First-principles data

- O_3≡Si• defect near the interface of SiO₂ on the polar faces of 4H-SiC, 4.6 Å deep in amorphous SiO₂ measured from interface 1, SiO₂ on the (0001) Si face of 4H-SiC: HISS (remark: one site in one model; shallow levels aren't counted) stable charge state q at E_F = E_V (4H-SiC) 1 e, lowest-formation-energy charge state at the 4H-SiC conduction band minimum -1 e